{"compound": "(010) HgNaSe surface", "space_group": "C2/m, monoclinic", "system": "13.4-Å-thick slab", "method": "r2SCAN-L", "electron affinity [eV]": 2.93}
{"compound": "GaBaNaF6", "space_group": "P312, trigonal", "method": "HSE06", "calculated widest gap near the Fermi level [eV]": 8.432, "calculated gap between filled and empty levels [eV]": 8.432}
{"compound": "Au2YMg", "space_group": "Fm-3m, cubic", "system": "Cd-for-Mg substitution, 1 in every 8 substituted", "method": "r²SCAN", "substitution energy [eV]": 0.32}
{"compound": "(010) IrY2Ge surface", "space_group": "P21/m, monoclinic", "system": "8.2-Å-thick slab", "method": "HSE06", "work function [eV]": 3.60}
{"compound": "Ba3ScNb2O9", "space_group": "P-3m1", "method": "PBEsol", "lattice constant a [Å]": 5.781, "lattice constant c [Å]": 7.081}
{"compound": "Al6Pd4Ca", "space_group": "P-6m2, hexagonal", "system": "neutral Al self-interstitial, supercell size: 33 atoms, reference: pure elements", "method": "AM05", "remark": "doubtful: it includes the strain energy of another functional's geometry", "defect formation energy [eV]": 1.11}
{"compound": "Ga7InSe4S4", "space_group": "Pm, monoclinic", "system": "neutral vacant Se site (site 2 of 4), supercell size: 32 atoms, reference: pure elements", "method": "optB88-vdW", "remark": "doubtful: it includes the strain energy of another functional's geometry", "defect formation energy [eV]": 2.47}
{"compound": "(110) Au4RhSc5 surface", "space_group": "P4/mmm, tetragonal", "system": "9.4-Å-thick slab", "method": "HSE12s", "calculated band gap [eV]": 0.00}
{"compound": "Al5CoY", "space_group": "P4/mmm, tetragonal", "method": "LDA", "density of states within about 0.4 eV of the Fermi level [states/eV per atom]": 0.311}
{"compound": "Bi4Pd4Te3Se", "space_group": "R3, rhombohedral", "method": "r²SCAN", "volume [Å³/atom]": 24.8}
{"compound": "ScCo2In", "space_group": "P4/mmm", "system": "neutral Co vacancy, 32-atom cell, from the pure elements", "method": "HSE06", "remark": "doubtful: it includes the strain energy of another functional's geometry", "defect formation energy [eV]": 0.36}
{"compound": "Ni7Fe5", "space_group": "Cmmm, orthorhombic", "method": "PBEsol", "lattice constant a [Å]": 4.934, "lattice constant b [Å]": 14.86, "lattice constant c [Å]": 3.507, "density [g/cm³]": 8.914, "mean distance to the nearest neighbour [Å]": 2.463, "mean distance from Fe to its 12 nearest neighbours [Å]": 2.477}
{"compound": "AgPd3Ti2", "space_group": "P4mm, tetragonal", "system": "Zn-for-Ag substitution, 1 in every 4 substituted", "method": "PBEsol", "density of states within about 0.4 eV of the Fermi level [states/eV per atom]": 0.562}
{"compound": "CrTi2", "space_group": "I4/mmm, tetragonal", "method": "r2SCAN+rVV10", "density of states within about 0.2 eV of the Fermi level [states/eV per atom]": 1.576, "mean Fermi velocity [10⁵ m/s]": 2.574}
{"compound": "Ir8Te5S7", "space_group": "P1", "method": "PBEsol", "density [g/cm³]": 10.77, "mean distance to the nearest neighbour [Å]": 2.418, "lattice constant a [Å]": 6.384, "lattice constant b [Å]": 6.528, "lattice constant c [Å]": 8.881, "mean distance from S to its 4 nearest neighbours [Å]": 2.477}
{"compound": "Cu2La2O5", "space_group": "Pbam, orthorhombic", "system": "W-for-La substitution, 1 in every 8 substituted", "method": "PET-MAD-S 1.6 (machine-learned potential)", "substitution energy [eV]": 4.37}
{"compound": "Mg4SeTe3", "space_group": "R3m", "method": "AM05", "calculated widest gap near the Fermi level [eV]": 2.099, "calculated gap between filled and empty levels [eV]": 2.099}
{"compound": "VTaTi2O8", "space_group": "Imm2, orthorhombic", "method": "LDA", "net moment [μB/atom]": 0.16}
{"compound": "TiTa2HfO8", "space_group": "Cm, monoclinic", "system": "F-for-O substitution (site 4 of 8), 1 in every 24 substituted", "method": "r²SCAN", "density of states within about 0.4 eV of the Fermi level [states/eV per atom]": 0.137}
{"compound": "Rh5Nb", "system": "(100) thin film, approximately 8 Å thick, with Hf on the outermost Nb sites", "method": "PBEsol", "density of states within about 0.2 eV of the Fermi level [states/eV per atom]": 1.334}
{"compound": "AuPd2RhBa6", "space_group": "R3, rhombohedral", "system": "neutral N interstitial, supercell size: 30 atoms, reference: pure elements", "method": "HSE06", "remark": "doubtful: it includes the strain energy of another functional's geometry", "defect formation energy [eV]": -0.26}
{"compound": "(110) Au2InSb surface", "space_group": "P4/mmm, tetragonal", "system": "11.2-Å-thick slab", "method": "PET-MAD-S 1.6 (machine-learned potential)", "surface energy [J/m2]": 0.36}
{"compound": "lanthanum(III) selenide", "space_group": "P21/m, monoclinic", "method": "PET-MAD-S 1.6 (machine-learned potential)", "volume [Å³/atom]": 30.5}
{"compound": "MgHf2S4", "space_group": "C2/m", "system": "(001) surface, 11.0 Å film", "method": "PET-OMat-S (machine-learned potential)", "surface energy [J/m2]": 1.55}